Calculated properties

Crystal & Space group & Method & Formation energy per atom [eV/atom] & experiment \\
\hline
ZnSb2O6 & P42/mnm & vdW-DF-cx & -1.48 & - \\
Ca$_2$CuO$_3$ (calcium copper oxide) & Immm, #71 & vdW-DF-cx & -2.33 & - \\
aragonite CaCO$_3$ & Pnma, #62 & DFT-PBEsol & -2.34 & formation enthalpy = -1207 kJ/mol (orthorhombic) \\
trirutile MgTa$_2$O$_6$ & - & HSEsol & -3.04 & - \\
B27 FeB & - & optB88-vdW & -0.33 & formation enthalpy = -71.2 kJ/mol (orthorhombic) \\
OsSe2 & Pa-3 & r2SCANh & -0.33 & formation enthalpy = -120.1 kJ/mol (298.15 K) \\
LuCoC2 & Amm2 & HSE06+D3 & -0.25 & - \\
InF$_3$ (indium fluoride) & R$\bar{3}$c, #167 & BEEF-vdW, with its ensemble's spread & -2.62 & formation enthalpy = -1189.9 kJ/mol, or -3.0831 eV/atom (298 K) \\